Simulation summary

With r2SCAN with half a core hole, we obtain for an O atom (neighbours Ga at 1.80 Å (which has 4 O), In at 2.08 Å (6 O), In at 2.31 Å (5 O)) in a-InGaZnO4 obtained at a quenching rate of 3 K ps⁻¹ (defect-free, melt-quenched sample 1, broadened by 1 eV, energy scale aligned to the experimental peak of ZnO) (remark: not checked against measurements; a learned potential made the glass) an oxygen K-edge photoabsorption cross section at peak 1 of 2 of 0.99 Mb and a σ_abs at O K-edge peak 2 of 2 of 1.03 Mb.